## regular C-C bond near the SiO2/4H-SiC interface (polar faces, model 4), 1.1 Å into the 4H-SiC from interface 1, the Si face, (0001), of 4H-SiC against SiO2, total charge 0, reaction: C-C + NH3 → C-NH2 + H-C
HISS + transition-state theory with a kT/h prefactor results
remark: one path at one site in one model; not checked against measurements
log10(kf/s⁻¹) with zero-point energy correction at 125 °C: -30.2
log10(kf/s⁻¹) with zero-point energy correction at 400 °C: -12.4
log10 of the backward rate constant in s⁻¹, including ZPE correction, at 125 °C: -16.7
log10 of the backward rate constant in s⁻¹, including ZPE correction, at 400 °C: -4.3

## Si dangling bond (backed by two Si and one O) near the interface of SiO2 on Si(001) (model 3), 0.7 Å into the Si from interface 2, total charge 0, reaction: Si-H → bare Si + H in a nearby bond
r2SCAN + transition-state theory with a kT/h prefactor results
remark: one path at one site in one model; the same calculation in HSE06 missed its lab check
log10(kf/s⁻¹) with zero-point energy correction at 125 °C: -22.5
log10(kf/s⁻¹) with zero-point energy correction at 400 °C: -7.8
log10 of the backward rate constant in s⁻¹, including ZPE correction, at 125 °C: 4.1
log10 of the backward rate constant in s⁻¹, including ZPE correction, at 400 °C: 7.9

## a regular Zn-O bond near the interface of amorphous SiO2 on amorphous InGaZnO4 (model 2), 0.1 Å into the amorphous SiO2 from interface 1, total charge 0, reaction: Zn-O + H2 → Zn-H + H-O
r2SCAN + transition-state theory with a kT/h prefactor results
remark: one path at one site in one model; may include a change elsewhere in the stack; not checked against measurements
log10(kf/s⁻¹) with zero-point energy correction at 125 °C: -5.5
log10(kf/s⁻¹) with zero-point energy correction at 400 °C: 2.3
log10 of the backward rate constant in s⁻¹, including ZPE correction, at 125 °C: -1.7
log10 of the backward rate constant in s⁻¹, including ZPE correction, at 400 °C: 4.5

## near-interfacial Si DB (back bonds to 2 O and 1 Si) in the SiO2/Si0.75Ge0.25(110) structure with Si0.75Ge0.25 constrained in-plane to the Si lattice, 1.4 Å into the amorphous SiO2 from interface 1, total charge 0, reaction: Si• + HCl → Si-Cl + H
HSE06 + transition-state theory with a kT/h prefactor results
remark: one path at one site in one model; not checked against measurements
log10(kf/s⁻¹) with zero-point energy correction at 125 °C: 6.5
log10(kf/s⁻¹) with zero-point energy correction at 400 °C: 9.4
log10 of the backward rate constant in s⁻¹, including ZPE correction, at 125 °C: 3.9
log10 of the backward rate constant in s⁻¹, including ZPE correction, at 400 °C: 7.8